Compound; Space group; Theory; Result
intermetallic CuAu6Al2; Fmmm, orthorhombic; r²SCAN; "PDOS(EF) of copper 3d orbitals per eV per atom of Cu 0.097; PDOS(EF) of gold 5d orbitals per eV per atom of Au 0.082; PDOS(EF) of aluminum 3p orbitals per eV per atom of Al 0.34"
barium zinc antimonide (BaZnSb2); I4/mmm, tetragonal; r2SCAN+rVV10; "PDOS(EF) of barium 5d orbitals per eV per atom of Ba 0.13; PDOS(EF) of zinc 3d orbitals per eV per atom of Zn 0.001; PDOS(EF) of antimony 5s orbitals per eV per atom of Sb 0.011; PDOS(EF) of antimony 5p orbitals per eV per atom of Sb 0.16"
intermetallic LiRh3; Imm2, orthorhombic; r²SCAN; PDOS(EF) of rhodium 4d orbitals per eV per atom of Rh 0.98
intermetallic Sr2ScAu4Ga3; P-4m2, tetragonal; r²SCAN; "PDOS(EF) of strontium 4d orbitals per eV per atom of Sr 0.45; PDOS(EF) of scandium 3d orbitals per eV per atom of Sc 0.84; PDOS(EF) of gold 5d orbitals per eV per atom of Au 0.088; PDOS(EF) of gallium 4s orbitals per eV per atom of Ga 0.047; PDOS(EF) of gallium 4p orbitals per eV per atom of Ga 0.55"
intermetallic YNi5Al7; Imm2, orthorhombic; r²SCAN; "PDOS(EF) of yttrium 4d orbitals per eV per atom of Y 0.50; PDOS(EF) of nickel 3d orbitals per eV per atom of Ni 0.38; PDOS(EF) of aluminum 3p orbitals per eV per atom of Al 0.20"
MgInGa6; Pmm2; r²SCAN; "PDOS(EF) of indium 5s orbitals per eV per atom of In 0.12; PDOS(EF) of indium 5p orbitals per eV per atom of In 0.25; PDOS(EF) of gallium 4s orbitals per eV per atom of Ga 0.086; PDOS(EF) of gallium 4p orbitals per eV per atom of Ga 0.28"
intermetallic CrFeRh4Ga2; P4/mmm, tetragonal; r²SCAN; "PDOS(EF) of chromium 3d orbitals per eV per atom of Cr 0.86; PDOS(EF) of iron 3d orbitals per eV per atom of Fe 0.040; PDOS(EF) of rhodium 4d orbitals per eV per atom of Rh 0.20; PDOS(EF) of gallium 4s orbitals per eV per atom of Ga 0.006; PDOS(EF) of gallium 4p orbitals per eV per atom of Ga 0.078"
Pd8Ge2Se; C2/m, monoclinic; r²SCAN; "PDOS(EF) of palladium 4d orbitals per eV per atom of Pd 0.25; PDOS(EF) of germanium 4s orbitals per eV per atom of Ge 0.062; PDOS(EF) of germanium 4p orbitals per eV per atom of Ge 0.30; PDOS(EF) of selenium 4p orbitals per eV per atom of Se 0.41"
intermetallic NdPtSn; Pnma, orthorhombic; r²SCAN; "PDOS(EF) of neodymium 5d orbitals per eV per atom of Nd 0.63; PDOS(EF) of platinum 5d orbitals per eV per atom of Pt 0.25; PDOS(EF) of tin 5s orbitals per eV per atom of Sn 0.034; PDOS(EF) of tin 5p orbitals per eV per atom of Sn 0.46"
CaNi5As2; Immm; r²SCAN; "PDOS(EF) of calcium 3d orbitals per eV per atom of Ca 0.21; PDOS(EF) of nickel 3d orbitals per eV per atom of Ni 0.75; PDOS(EF) of arsenic 4s orbitals per eV per atom of As 0.030; PDOS(EF) of arsenic 4p orbitals per eV per atom of As 0.39"
Rh4ZnIn3; P4/mmm; r²SCAN; "PDOS(EF) of rhodium 4d orbitals per eV per atom of Rh 0.29; PDOS(EF) of zinc 3d orbitals per eV per atom of Zn 0.009; PDOS(EF) of indium 5s orbitals per eV per atom of In 0.010; PDOS(EF) of indium 5p orbitals per eV per atom of In 0.11"
HfTa2Ru3; Cmmm; r²SCAN; "PDOS(EF) of hafnium 5d orbitals per eV per atom of Hf 0.35; PDOS(EF) of tantalum 5d orbitals per eV per atom of Ta 0.94; PDOS(EF) of ruthenium 4d orbitals per eV per atom of Ru 0.72"
intermetallic CoNi2IrAl4; R-3m, rhombohedral; r²SCAN; "PDOS(EF) of cobalt 3d orbitals per eV per atom of Co 0.41; PDOS(EF) of nickel 3d orbitals per eV per atom of Ni 0.50; PDOS(EF) of iridium 5d orbitals per eV per atom of Ir 0.48; PDOS(EF) of aluminum 3p orbitals per eV per atom of Al 0.15"
intermetallic Sc3Zn3Al; Imm2, orthorhombic; r²SCAN; "PDOS(EF) of scandium 3d orbitals per eV per atom of Sc 1.04; PDOS(EF) of zinc 3d orbitals per eV per atom of Zn 0.015; PDOS(EF) of aluminum 3p orbitals per eV per atom of Al 0.29"
NiS2; P21/c; r2SCAN+rVV10; "PDOS(EF) of nickel 3d orbitals per eV per atom of Ni 0.077; PDOS(EF) of sulfur 3p orbitals per eV per atom of S 0.026"
ordered Hf0.5Ti0.5Pt; Amm2, orthorhombic; r²SCAN; "PDOS(EF) of hafnium 5d orbitals per eV per atom of Hf 0.34; PDOS(EF) of titanium 3d orbitals per eV per atom of Ti 0.66; PDOS(EF) of platinum 5d orbitals per eV per atom of Pt 0.11"